We ran r2SCAN+U on AgCoMnCl₆ (space group P3̄1c, No. 163) and found that its field gradient Vzz (Mn) is 0.32 ×10²¹ V/m², its field gradient's asymmetry (Mn) is 0.00, its quadrupole coupling size (Mn) is 2.58 MHz, its highest NQR line (Mn) is 0.774 MHz, its field gradient Vzz (Cl) is -12.8 ×10²¹ V/m² and its field gradient's asymmetry (Cl) is 0.66.
When Sr₂(SO₃)(SO₄) (space group Cm, No. 8) is calculated with r2SCAN meta-GGA, the mean electron mass is 1.70 electron masses.
We ran r2SCAN meta-GGA on Hf9Mo4Si (space group P63/mmc) and found that its states at the Fermi level is 0.60 per eV per atom.
We ran r2SCAN meta-GGA on Yb₂Au₃In₅ (space group Cmc2₁, No. 36) and found that its calculated band gap with spin-orbit coupling is 0.00 eV.
When NbCoRhGa (space group F4̄3m, No. 216) is calculated with r2SCAN meta-GGA, the bulk modulus is 208 GPa.
When SrRh2As2 (space group P4/nmm) is calculated with r2SCAN meta-GGA, the states at the Fermi level per eV per atom of its element (Sr 4d) is 0.33, the states at the Fermi level per eV per atom of its element (Rh 4d) is 0.63, the states at the Fermi level per eV per atom of its element (As 4s) is 0.054 and the states at the Fermi level per eV per atom of its element (As 4p) is 0.36.
When BiCm3O7 (space group Cmcm) is calculated with r2SCAN meta-GGA, the field gradient Vzz (Bi) is 29.6 ×10²¹ V/m², the field gradient's asymmetry (Bi) is 0.36, the quadrupole coupling size (Bi) is 302 MHz and the highest NQR line (Bi) is 49.8 MHz.
When PbCrIO₆ (space group P312, No. 149) is calculated with r2SCAN meta-GGA, the mean Bader basin volume (Pb) is 22.0 Å³, the mean Bader basin volume (Cr) is 7.8 Å³, the mean Bader basin volume (I) is 8.8 Å³ and the mean Bader basin volume (O) is 14.4 Å³.
We ran r2SCAN meta-GGA on Ba2SnRuO6 (space group Fm-3m) and found that its states at Fermi level with spin-orbit coupling is 0.08 per eV per atom.
When Ba₃CaY₃Te₈ (space group R3̄m, No. 166) is calculated with r2SCAN+rVV10, the colour CIELAB (L*) is 55, the colour CIELAB (a*) is 1, the colour CIELAB (b*) is -13 and the colour CIELAB (C*) is 13.
When YAm6O12 (space group R-3) is calculated with r2SCAN meta-GGA, the states at the Fermi level is 0.56 per eV per atom.
When ScRu₂Be₂ (space group P4/mbm, No. 127) is calculated with r2SCAN meta-GGA, the mean Bader charge (Sc) is 1.52 e, the mean Bader charge (Ru) is -2.11 e and the mean Bader charge (Be) is 1.36 e.